Simulation summary

According to MACE-MPA-0 (machine-learned potential), LaPb2TaO6 (space group R-3, #148) (R-3 ordering, 64% unlike pairs) has an E_form of -2.45 eV/atom.
At the revTPSS level, niobium pentoxide (space group Pmm2, #25) (remark: doubtful: it includes the strain energy of another functional's geometry) shows an E_form of -2.55 eV/atom. Measurements on Nb2O5 (phase not stated) find a formation enthalpy of -2.8181 eV/atom.
At the PBEsol level, In2GeSnO7 (space group Cm, #8) shows an E_form of -1.64 eV/atom.
According to revPBE, MgCd2ZnS4 (space group P3m1) has an E_form of -0.87 eV/atom.
At the PBE+D3(BJ) level, SnSSe (space group P3m1, #156) (P3m1 ordering, 20% unlike pairs) shows an E_form of -0.45 eV/atom.
According to MS2, SnGe2Sb2Se6 (space group R3m) (remark: doubtful: it includes the strain energy of another functional's geometry) has an E_form of -0.20 eV/atom.
At the vdW-DF2 level, BiVP2Br2 (space group P-6m2) (remark: doubtful: it includes the strain energy of another functional's geometry) shows an E_form of -0.45 eV/atom.
At the revPBE level, ordered Al0.5Ga0.5P (space group F-43m, #216) (remark: doubtful: it includes the strain energy of another functional's geometry) shows an E_form of -0.53 eV/atom.
According to LDA, SnZnSeTe (space group P4/mmm, #123) has an E_form of -0.24 eV/atom.
At the PET-OMat-S+D3(BJ) (machine-learned potential) level, ordered In0.25Ga0.75S (space group P3m1, #156) shows an E_form of -0.67 eV/atom.
At the SevenNet-0 (machine-learned potential) level, Ti2V (space group P-6m2, #187) shows an E_form of 0.09 eV/atom.
At the PET-OMat-S (machine-learned potential) level, Mo3Co3SnGeSi2 (space group Pm) shows an E_form of -0.11 eV/atom.